DFT results

* fluorinated m-HfO₂(1̄11) with 18.3 F/nm², reaction Hf(PMe3)* + PMe3(g) → Hf(PMe3)2* at a top Hf atom (originally bonded to 6 F; already out on the surface, 6.3 Å from its lattice site), rebuilt surface geometry, in-plane cell area 1.31 nm²: r2SCAN+rVV10 (remark: not checked against measurements; a state may be metastable; the surface has many rebuilt forms, and lower ones may exist; the surface is metastable, as it has a lower form) reaction energy ΔE for taking up the ligand -1.45 eV
* ZnF₂(110) slab with one more ZnF₂ unit, reaction Zn* + F* + H(Me2amd)(g) → Zn(Me2amd)* + HF(g) (Me2amd = N,N'-dimethylacetamidinate) at the added Zn atom (originally bonded to 5 F), cell area 1.65 nm²: RPBE//r2SCAN+rVV10 (remark: not checked against measurements) reaction energy ΔE for taking up the ligand 0.65 eV